[r²SCAN] YPd₇Cu₅ [Imm2, no. 44]: mean atomic volume = 14.6 A^3/atom
[r²SCAN] MgPd₂Cu₂ [C2/m, no. 12]: average Bader volume of Mg = 5.3 Å3, average Bader volume of Pd = 18.7 Å3, average Bader volume of Cu = 13.5 Å3
[r²SCAN] Ca₃Al₂Sn₄ [C2/m, no. 12]: average Bader volume of Ca = 15.8 Å3, average Bader volume of Al = 15.1 Å3, average Bader volume of Sn = 41.5 Å3
[r2SCAN+rVV10 shifted to the HSE06 gap] C₈H₁₀Li₄O₁₃ [C222₁, no. 20]: n (E ∥ a, λ = 589 nm) = 1.59, refractive index along the b axis at 589 nm = 1.62, RI at 589 nm (along c) = 1.52